Simulation summary

* unsupported 6-cation-layer (010) slab cleaved from ferroelectric o-ZrO₂ (Pca21), polarization along c, HF adsorbed on both sides, 1 per side per 27 Å² surface cell: one-shot HSE06 on r2SCAN+rVV10 orbitals and geometries (remark: not checked against measurements; the bare film is only metastable) energy change from the bare film (per HF taken up, negative if favorable) -2.175 eV
* clean TiC(100) surface, ordered monolayer of the thiol C10H5F17S (R-SH → RS* + ½ H2, R = 1H,1H,2H,2H-perfluorodecyl), areal density 2.68 nm⁻², 1-molecule supercell: rev-vdW-DF2 (remark: this kind of calculation missed its lab check; such changes were mostly too negative) change in work function on coating -0.15 eV
* Si-O bond-breaking step in the wet etch of SiF₃-OHf(OH)₃ (cluster model of Hf silicate) by aqueous F⁻, 3 extra explicit H2O, [etchant] = 1 M, associative pathway: PBE0-D3(BJ)/SMD//B3LYP-D4 (remark: this method missed its lab check; the change with temperature is unreliable; the metal has fewer neighbors than in many solids, so may react far more easily than its film; the metal may hold too few waters; forms with a further bridge, which can be much lower, were left out) log10 of the Eyring rate per bond in s⁻¹ (80 °C, 1 mol/L of etchant) 6.8
* a-InZnO (In:Zn = 2:1), O atom (neighbours Zn at 1.94 Å (which has 4 O), Zn at 1.95 Å (4 O), In at 2.08 Å (5 O)), quenched structure 7, no defects, broadening of 1 eV, energy axis shifted so the ZnO peak matches experiment: LAK with a full core hole on r2SCAN geometries (remark: such values missed their lab check; a learned potential made the glass) onset of the O K-edge absorption (where the cross-section reaches 0.25 Mb) 531.23 eV, centroid of the O K-edge absorption (over 528 to 548 eV) 538.41 eV, peak energy of the O K-edge absorption (1st of 4 peaks) 533.4 eV, peak energy of the O K-edge absorption (2nd of 4 peaks) 536.2 eV, peak energy of the O K-edge absorption (3rd of 4 peaks) 538.4 eV, peak energy of the O K-edge absorption (4th of 4 peaks) 547.1 eV